Computed values

Q: What does PBEsol give for a neutral As vacancy in YNi4As2 (P42/mnm) (28-atom cell, from the pure elements)?
A: The energy of formation is 3.0 eV.

Q: What does r2SCAN give for a neutral vacancy on the Ti sublattice (V_Ti) (site 2 of 2) in MgZrTiO5 (Cm) (48-atom supercell, referenced to the pure elements)?
A: The energy of formation is 13.1 eV.

Task: estimate the LDA result for a neutral Hf vacancy in HfTiCu2Ge4 (P4mm) (32-atom cell, from the pure elements) (remark: doubtful: it includes the strain energy of another functional's geometry).
Answer: energy of formation 3.7 eV

Q: What does MS0 give for a neutral S vacancy (site 2 of 3) in Hf2Zr2S3Se5 (P1) (48-atom cell, from the pure elements) (remark: doubtful: it includes the strain energy of another functional's geometry)?
A: The energy of formation is 3.4 eV.

Task: estimate the r2SCAN result for a neutral Co antisite on the Ir site (Co_Ir) in TiIrCo2 (P4/mmm) (32-atom supercell, referenced to the pure elements) (remark: doubtful: the cells may be in different spin or electronic states, so their differences needn't come from the stated change).
Answer: energy of formation -1.1 eV

Q: What does r2SCAN give for a neutral Tl antisite on the Fr site (Tl_Fr) in Fr2NaTlCl6 (Fm-3m) (40-atom supercell, referenced to the pure elements)?
A: The energy of formation is 2.5 eV.

Task: estimate the HSE06 result for a neutral vacancy on the Rh sublattice (V_Rh) in Ba4RhO (P2/m) (24-atom supercell, referenced to the pure elements) (remark: doubtful: it includes the strain energy of another functional's geometry).
Answer: energy of formation 1.1 eV

Q: What does r²SCAN+SOC give for a neutral vacancy on the Zr sublattice (V_Zr) (site 1 of 4) in Zr7C3N4 (C2/m) (42-atom supercell, referenced to the pure elements)?
A: The energy of formation is 5.9 eV.

Task: estimate the r²SCAN+rVV10 result for a neutral Si-on-Ni antisite in orthorhombic TiNiSi (Pnma) (24-atom cell, from the pure elements).
Answer: energy of formation 1.3 eV

Q: What does AM05 give for a neutral Bi antisite on the Sb site (Bi_Sb) in Pt2BiSb (P-6m2) (32-atom supercell, referenced to the pure elements) (remark: doubtful: it includes the strain energy of another functional's geometry)?
A: The energy of formation is 0.2 eV.

Q: What does r2SCAN give for a neutral vacancy on the La sublattice (V_La) in La2PtPd5 (Pbam) (32-atom supercell, referenced to the pure elements)?
A: The energy of formation is 5.2 eV.

Task: estimate the LDA result for the neutral Mg self-interstitial (Mg_i) in Mg4Au2In (R-3m) (28-atom supercell, referenced to the pure elements) (remark: doubtful: it includes the strain energy of another functional's geometry).
Answer: energy of formation -0.3 eV

Task: estimate the PBEsol result for a neutral vacancy on the O sublattice (V_O) (site 4 of 4) in bichromate of potash (C2/c) (44-atom supercell, referenced to the pure elements) (remark: doubtful: the cell isn't fully relaxed).
Answer: energy of formation 3.5 eV

Q: What does SCAN give for a neutral vacancy on the O sublattice (V_O) in Ba2Mg2Sb2O (P63/mmc) (42-atom supercell, referenced to the pure elements) (remark: doubtful: it includes the strain energy of another functional's geometry)?
A: The energy of formation is 5.9 eV.

Task: estimate the vdW-DF3-opt1 result for a neutral vacancy on the Au sublattice (V_Au) (next to 8 Au and 4 Cu) in Au4Cu (I4/mmm) (25-atom supercell, Au-rich conditions) (remark: doubtful: it includes the strain energy of another functional's geometry).
Answer: energy of formation 1.1 eV

Q: What does HSE06 give for the neutral Ca self-interstitial (Ca_i) in CaIn2Bi (P4/mmm) (32-atom supercell, referenced to the pure elements) (remark: doubtful: it includes the strain energy of another functional's geometry)?
A: The energy of formation is 0.5 eV.

Q: What does r2SCAN give for a neutral Si-on-Zn antisite (4-fold site) in Ba3Zn4Si4 (Immm) (33-atom cell, from the pure elements)?
A: The energy of formation is 0.6 eV.

Q: What does MACE-MPA-0 (machine-learned potential) give for a neutral vacancy on the Ti sublattice (V_Ti) (site 3 of 3) in ordered Zr0.625Ti0.375N (P2/m) (32-atom supercell, referenced to the pure elements)?
A: The energy of formation is 3.4 eV.

Task: estimate the r²SCAN+rVV10 result for the neutral Te self-interstitial (Te_i) in La2PTe (R3m) (28-atom supercell, referenced to the pure elements) (remark: doubtful: it includes the strain energy of another functional's geometry).
Answer: energy of formation 0.9 eV

Task: estimate the optPBE-vdW result for a neutral Al-on-Ti antisite in Ti2AlC (R-3m) (28-atom cell, from the pure elements) (remark: doubtful: it includes the strain energy of another functional's geometry).
Answer: energy of formation 1.6 eV

Q: What does r2SCAN give for a neutral vacancy on the Pd sublattice (V_Pd) (4-fold site) in Y2Pd3AgAl4 (P-4m2) (30-atom supercell, referenced to the pure elements)?
A: The energy of formation is 2.4 eV.

Q: What does r2SCAN give for a neutral vacancy on the In sublattice (V_In) (site 2 of 2) in AgCuIn4 (Cccm) (36-atom supercell, referenced to the pure elements)?
A: The energy of formation is 0.6 eV.

Q: What does r2SCAN give for a neutral interstitial N atom (N_i) in CuNi5Te8 (I-4m2) (28-atom supercell, referenced to the pure elements)?
A: The energy of formation is 2.9 eV.

Q: What does LDA give for a neutral vacancy on the Ga sublattice (V_Ga) (site 2 of 2) in ordered In0.5Ga0.5P (Cm) (32-atom supercell, referenced to the pure elements) (remark: doubtful: it includes the strain energy of another functional's geometry)?
A: The energy of formation is 4.5 eV.